| Formula | Space group | System | Theory | Remark | Result |
|---|---|---|---|---|---|
| Cs-I | - | - | r2SCAN | - | DOS within ~0.2 eV of EF 1.181 states/eV per atom; average Fermi velocity 6.133 10⁵ m/s |
| orthorhombic HfTi2VSi4 (hafnium titanium vanadium silicide) | No. 47 | - | WC | - | DOS within ~0.2 eV of EF 0.606 states/eV per atom |
| trigonal MnZnSeTe | No. 156 | - | WC | not the ground state | DOS within ~0.2 eV of EF 0.284 states/eV per atom; average Fermi velocity 3.372 10⁵ m/s; spin polarisation near the Fermi level -3.09 %; highest spin magnetic moment among all atomic sites 4.453 μB |
| TaS2 | - | sheet, +3% biaxial strain in its plane | revPBE+SOC | - | DOS within ~0.2 eV of EF 0.575 states/eV per atom |
| InBi | P63/mmc | - | r2SCAN | - | DOS within ~0.2 eV of EF 0.554 states/eV per atom; energy relative to the F-43m phase 133.1 meV atom⁻¹ |
| monoclinic SnPtSe4 (tin platinum selenide) | No. 12 | - | LDA | - | DOS within ~0.2 eV of EF 0.149 states/eV per atom |
| hcp Mn | - | under an applied pressure of 6 GPa | WC | - | DOS within ~0.2 eV of EF 1.325 states/eV per atom |
| orthorhombic CuZn3Sn2 intermetallic | No. 25 | - | PBE+SOC | - | DOS within ~0.2 eV of EF 0.317 states/eV per atom |
| orthorhombic ordered PtGe0.5Si0.5 | No. 31 | - | PBEsol | - | DOS within ~0.2 eV of EF 0.235 states/eV per atom |
| fcc Pd | - | - | LDA (VWN) | - | DOS within ~0.2 eV of EF 2.262 states/eV per atom; average Fermi velocity 2.797 10⁵ m/s |
| trigonal CoNiSe2 (cobalt nickel selenide) | No. 164 | (0001) biaxial strain, ε = +1% | r2SCAN | - | DOS within ~0.2 eV of EF 0.787 states/eV per atom; average Fermi velocity 3.411 10⁵ m/s |
| tetragonal Ba2MnNiO6 (barium manganese nickel oxide) | No. 123 | ε_[110] = -1%, uniaxial | PBEsol | - | DOS within ~0.2 eV of EF 0.968 states/eV per atom; spin polarisation near the Fermi level 2.97 %; highest spin magnetic moment among all atomic sites 2.297 μB |
| monoclinic Ag3Cu3Sn2 intermetallic | No. 6 | - | PBEsol | - | DOS within ~0.2 eV of EF 0.278 states/eV per atom |
| orthorhombic PdSi (palladium silicide) | No. 59 | under an applied pressure of 1.5 GPa | r2SCAN | - | DOS within ~0.2 eV of EF 0.226 states/eV per atom; average Fermi velocity 7.727 10⁵ m/s |
| rock-salt CeC | - | at the lattice parameters of CeN | LDA | - | DOS within ~0.2 eV of EF 0.883 states/eV per atom |
| H-phase Ti2CS | - | - | LDA | - | DOS within ~0.2 eV of EF 0.241 states/eV per atom |
| B2 CoGa | No. 221 | (001) biaxial strain, ε = -3% | PBEsol | - | DOS within ~0.2 eV of EF 0.509 states/eV per atom; average Fermi velocity 3.556 10⁵ m/s; energy relative to the unstrained structure 6.582 meV atom⁻¹; avg. in-plane stress (+ = tension) -3.482 GPa |
| hexagonal Au3Cu3Sn2 intermetallic | No. 187 | - | revTPSS | - | DOS within ~0.2 eV of EF 0.272 states/eV per atom |
| rhombohedral IrNiSi4 (iridium nickel silicide) | No. 166 | under an applied pressure of 2.5 GPa | PBEsol | - | DOS within ~0.2 eV of EF 0.215 states/eV per atom |
| tetragonal Na2TiWO6 (sodium titanium tungsten oxide) | No. 123 | - | WC | - | DOS within ~0.2 eV of EF 0.071 states/eV per atom |
| trigonal PbSi3C2Ge2 | No. 156 | - | GFN1-xTB (tight binding) | - | DOS within ~0.2 eV of EF 0.207 states/eV per atom |
| Ti2ScAlO6 | P4/mmm | - | PBE | - | DOS within ~0.2 eV of EF 0.582 states/eV per atom; spin polarisation near the Fermi level 100 %; highest spin magnetic moment among all atomic sites 1.081 μB |
| orthorhombic WNb3 intermetallic | No. 51 | - | PBE | - | DOS within ~0.2 eV of EF 1.053 states/eV per atom |
| tetragonal Ti2HF | No. 115 | - | PBEsol | - | DOS within ~0.2 eV of EF 0.490 states/eV per atom; average Fermi velocity 2.339 10⁵ m/s |
| trigonal RuCoNiSi6 (ruthenium cobalt nickel silicide) | No. 156 | ε_[1-100] = +1%, uniaxial | PBE | - | DOS within ~0.2 eV of EF 0.346 states/eV per atom |
| orthorhombic Hf2ZrSe6 (hafnium zirconium selenide) | No. 71 | - | r2SCAN | - | DOS within ~0.2 eV of EF 0.249 states/eV per atom |
| orthorhombic CaAg intermetallic | No. 63 | - | PBEsol | doubtful | DOS within ~0.2 eV of EF 0.542 states/eV per atom |
| Sr2ZrNbO6 | P4/mmm | - | PBEsol | - | DOS within ~0.2 eV of EF 0.225 states/eV per atom |
| hexagonal Hg3B2Ge3C2 | No. 187 | - | optB86b-vdW | doubtful | DOS within ~0.2 eV of EF 0.315 states/eV per atom |
| tetragonal Na4MnN2S | No. 123 | under an applied pressure of 1.5 GPa | PBEsol | - | DOS within ~0.2 eV of EF 0.221 states/eV per atom |
| cubic SnMg intermetallic | No. 225 | - | SCAN | - | DOS within ~0.2 eV of EF 0.575 states/eV per atom; average Fermi velocity 10.31 10⁵ m/s |
| rhombohedral Li2Zn2InSb (lithium zinc indium antimonide) | No. 160 | - | vdW-DF | - | DOS within ~0.2 eV of EF 0.282 states/eV per atom |